## beta-strontium cyanamide (R$\bar{3}$m), under biaxial strain of +1.6% in the (0001) plane, other dimensions fixed
mBJ results
orientationally averaged effective hole mass (harmonic average): 1.094 m_0

## rock-salt lithium fluoride, at a pressure of 12 GPa
DFT (LDA) results
remark: doubtful
orientationally averaged effective hole mass (harmonic average): 2.186 m_0

## Na3As-type lithium phosphide
DFT-PBE results
orientationally averaged effective hole mass (harmonic average): 0.641 m_0

## rock-salt calcium sulfide (Fm$\bar{3}$m), +1.2% uniaxial deformation along [001]
WC results
orientationally averaged effective hole mass (harmonic average): 0.476 m_0